Computed values

With r2SCAN, we obtain for RuNiCaGe2 in I-4m2, #119 an imaginary part of the dielectric constant due to interband transitions at 3 eV of 13 and an imaginary part of the dielectric constant due to interband transitions at 5 eV of 6.0.
Calculations on Cs2Mg5Sn3 in I4/mmm with r2SCAN yield an imaginary part of the dielectric constant due to interband transitions at 0.5 eV of 3.9, an imaginary part of the dielectric constant due to interband transitions at 0.75 eV of 3.8, an imaginary part of the dielectric constant due to interband transitions at 1 eV of 6.6, an imaginary part of the dielectric constant due to interband transitions at 1.25 eV of 7.9, an imaginary part of the dielectric constant due to interband transitions at 1.5 eV of 9.3 and an imaginary part of the dielectric constant due to interband transitions at 2 eV of 23.
Calculations on PdNi3Ca2Ge4 in P-4m2, #115 with r2SCAN yield an imaginary part of the dielectric constant due to interband transitions at 0.5 eV of 75, an imaginary part of the dielectric constant due to interband transitions at 0.75 eV of 55, an imaginary part of the dielectric constant due to interband transitions at 1 eV of 39, an imaginary part of the dielectric constant due to interband transitions at 1.25 eV of 26, an imaginary part of the dielectric constant due to interband transitions at 1.5 eV of 19 and an imaginary part of the dielectric constant due to interband transitions at 2 eV of 10.
Calculations on Ga4Mg4Sr in P4_2/nmc, #137 with r2SCAN yield an imaginary part of the dielectric constant due to interband transitions at 0.5 eV of 55, an imaginary part of the dielectric constant due to interband transitions at 0.75 eV of 40, an imaginary part of the dielectric constant due to interband transitions at 1 eV of 44, an imaginary part of the dielectric constant due to interband transitions at 1.25 eV of 42, an imaginary part of the dielectric constant due to interband transitions at 1.5 eV of 41 and an imaginary part of the dielectric constant due to interband transitions at 2 eV of 35.
With r2SCAN, we obtain for γ-CuTi-type AgTi an imaginary part of the dielectric constant due to interband transitions at 3 eV of 9.3 and an imaginary part of the dielectric constant due to interband transitions at 5 eV of 5.8.
With r2SCAN+rVV10, we obtain for ThAc2LaP4 in P2/m, #10 an imaginary part of the dielectric constant due to interband transitions at 0.5 eV of 2.0, an imaginary part of the dielectric constant due to interband transitions at 0.75 eV of 0.35, an imaginary part of the dielectric constant due to interband transitions at 1 eV of 0.17, an imaginary part of the dielectric constant due to interband transitions at 1.25 eV of 0.28, an imaginary part of the dielectric constant due to interband transitions at 1.5 eV of 1.6 and an imaginary part of the dielectric constant due to interband transitions at 2 eV of 6.4.
Calculations on AlGa6La2 in P-3m1, #164 with r2SCAN yield an imaginary part of the dielectric constant due to interband transitions at 0.5 eV of 80, an imaginary part of the dielectric constant due to interband transitions at 0.75 eV of 59, an imaginary part of the dielectric constant due to interband transitions at 1 eV of 50, an imaginary part of the dielectric constant due to interband transitions at 1.25 eV of 38, an imaginary part of the dielectric constant due to interband transitions at 1.5 eV of 35 and an imaginary part of the dielectric constant due to interband transitions at 2 eV of 31.
With r2SCAN, we obtain for Sn2Cu in I4/mcm, #140 an imaginary part of the dielectric constant due to interband transitions at 0.5 eV of 167, an imaginary part of the dielectric constant due to interband transitions at 0.75 eV of 106, an imaginary part of the dielectric constant due to interband transitions at 1 eV of 62, an imaginary part of the dielectric constant due to interband transitions at 1.25 eV of 56, an imaginary part of the dielectric constant due to interband transitions at 1.5 eV of 49 and an imaginary part of the dielectric constant due to interband transitions at 2 eV of 30.
Calculations on Sc4Sb2O in I4/mmm with r2SCAN yield an imaginary part of the dielectric constant due to interband transitions at 3 eV of 10 and an imaginary part of the dielectric constant due to interband transitions at 5 eV of 9.5.
With r2SCAN, we obtain for InTi2ZrC in P4/mmm, #123 an imaginary part of the dielectric constant due to interband transitions at 0.5 eV of 28, an imaginary part of the dielectric constant due to interband transitions at 0.75 eV of 22, an imaginary part of the dielectric constant due to interband transitions at 1 eV of 19, an imaginary part of the dielectric constant due to interband transitions at 1.25 eV of 16, an imaginary part of the dielectric constant due to interband transitions at 1.5 eV of 13 and an imaginary part of the dielectric constant due to interband transitions at 2 eV of 19.
With r2SCAN, we obtain for CaLa2Mg6 in P6/mmm an imaginary part of the dielectric constant due to interband transitions at 0.5 eV of 91, an imaginary part of the dielectric constant due to interband transitions at 0.75 eV of 65, an imaginary part of the dielectric constant due to interband transitions at 1 eV of 41, an imaginary part of the dielectric constant due to interband transitions at 1.25 eV of 25, an imaginary part of the dielectric constant due to interband transitions at 1.5 eV of 22 and an imaginary part of the dielectric constant due to interband transitions at 2 eV of 17.
With r2SCAN, we obtain for Nb4N5 in I4/m, #87 an imaginary part of the dielectric constant due to interband transitions at 3 eV of 6.2 and an imaginary part of the dielectric constant due to interband transitions at 5 eV of 8.4.